formula  case  method  remark  result
low-density amorphous InGaZnO₄ (5.24 g/cm³)  O atom (neighbours Ga at 1.86 Å (which has 4 O), Ga at 1.91 Å (4 O), In at 2.30 Å (5 O); 3.17 Å from the defect) at an O vacancy (charge +1; the missing O was bonded to 1 In and 2 Zn; nearest metals Zn at 2.1 Å, Zn at 2.2 Å, In at 2.2 Å, Zn at 3.5 Å and In at 5.0 Å)  LAK on r²SCAN geometries  not checked against measurements; a learned potential made the glass; this form is never the stable one in HSE06  isotropic ¹⁷O hyperfine coupling -52.0 MHz; principal ¹⁷O hyperfine value (smallest in size) -45.5 MHz; principal ¹⁷O hyperfine value (middle in size) -45.6 MHz; principal ¹⁷O hyperfine value (largest in size) -64.9 MHz
amorphous In₂O₃  In atom (bonded to 6 O; 3.11 Å from the defect) at interstitial H (charge -1; as H on metal; nearest metals In at 1.9 Å, In at 2.0 Å, In at 2.8 Å, In at 2.8 Å and In at 3.1 Å)  r²SCAN  not checked against measurements; a learned potential made the glass; usually not the lowest form at this charge; includes a lasting rearrangement of the glass; without the cell's charged background, about 0.2 eV higher per unit of positive charge; with the core hole its sign may differ  initial-state In 1s binding-energy shift (relative to its element's mean in the defect-free film) 0.04 eV; initial-state In 1s binding-energy shift (relative to the same atom without the defect) 0.20 eV
wurtzite AlN with 8.33% Zn and 8.33% Zr on the cation sublattice  (0001)-oriented film at +2% biaxial strain, single Al₄₀Zn₄Zr₄N₄₈ special quasirandom structure, monodomain  r²SCAN+rVV10  not checked against measurements  elastic constant C11 329 GPa; elastic constant C12 120 GPa; elastic constant C13 113 GPa; elastic constant C33 269 GPa; elastic constant C44 113 GPa
bare TiN(100) slab  reaction HfCl4 → HfCl3* + Cl* at a full inhibitor layer of butanal (bound by butanal → C4H7O* + ½ H2; 5.6 per nm²), in-plane cell area 1.78 nm², pressure of the gas 10 Pa  transition-state theory on r²SCAN+rVV10  not checked against measurements; an unconfirmed saddle; other bonds change too; with estimated vibrations  Arrhenius activation energy of the reaction from the adsorbed state (250 °C) 0.04 eV; log10 of the prefactor of the reaction from the adsorbed state in s⁻¹ (250 °C) 11.6; log10 of the rate constant of the reaction from the adsorbed state in s⁻¹ (250 °C) 11.2; log10 of the reverse rate constant in s⁻¹ (250 °C) 3.9; log10 of the forward rate per site in s⁻¹, ignoring the reverse reaction (250 °C) 1.6